First-principles data

GW (G0W0@PBEsol) gives tetragonal ZrO2 ((001) biaxial strain, ε = +1.5%) a computed Eg^dir of 5.412 eV. In experiments on ZrO2 (tetragonal, P42/nmc), the smallest direct gap is 5.87 eV (film, nanostructure, 5 nm layers in Al2O3 nanolaminate, Al2O3 absorption subtracted, optical transmission and reflection).